DFT results

Calculations on a Ni atom occupying a Ga lattice site (NiGa) in Al7GaN8 (Cm) (ordered phase of the alloy) with DFT-HSE06 yield a shortest Ni–N bond length, q = +1 of 1.89 Å, a displacement of Ni from the lattice site in charge state +1 of 0.03 Å, a shortest Ni–N bond length, q = 0 of 1.93 Å, a displacement of Ni from the lattice site in charge state 0 of 0.01 Å, a shortest Ni–N bond length, q = -1 of 2.01 Å and a displacement of Ni from the lattice site in charge state -1 of 0.04 Å.
With DFT-r2SCAN, we obtain for a Ni interstitial defect (Ni_{i}) in wurtzite gallium mononitride a shortest Ni–N bond length, q = +2 of 2.04 Å, a shortest Ni–N bond length, q = +1 of 1.91 Å and a shortest Ni–N bond length, q = 0 of 1.92 Å.
With DFT-r2SCAN, we obtain for Ni on Y's site in YAl3N4 (Cm) (an ordered alloy) a shortest Ni–N bond length, q = +4 of 1.73 Å, a displacement of Ni from the lattice site in charge state +4 of 0.54 Å, a shortest Ni–N bond length, q = +3 of 1.66 Å, a displacement of Ni from the lattice site in charge state +3 of 0.46 Å, a shortest Ni–N bond length, q = +2 of 1.80 Å and a displacement of Ni from the lattice site in charge state +2 of 0.01 Å.
With DFT-HSE06, we obtain for a Ni interstitial defect (Ni_{i}) in wurtzite indium mononitride (remark: this charge state isn't settled) a shortest Ni–N bond length, q = +2 of 1.97 Å.
Calculations on a Ni atom occupying a B lattice site (NiB) in h-boron nitride with DFT-HSE06 yield a shortest Ni–N bond length, q = -2 of 1.92 Å and a displacement of Ni from the lattice site in charge state -2 of 1.35 Å.
With DFT-HSE06, we obtain for Ni on Al's site in InAl7N8 (Cm) (an ordered alloy, on the 2a site with 4 N neighbours at a mean 1.91 Å) a shortest Ni–N bond length, q = -2 of 2.00 Å and a displacement of Ni from the lattice site in charge state -2 of 0.36 Å.